monoclinic Ag2CO3 (001), 4.9 Å film
functional: DFT (r2SCAN)
surface energy: 0.5 J/m2

β-WP2 (010), 16.7 Å film
functional: revPBE
remark: doubtful: it includes the strain energy of another functional's geometry
surface energy: 1.2 J/m2

ZrTiNbN3 (010) (Imm2), 6.6 Å film
functional: DFT-PBEsol
surface energy: 1.5 J/m2

Al3InN4 (Cm), (010) surface, 6.4 Å film
functional: DFT-PBEsol
surface energy: 1.9 J/m2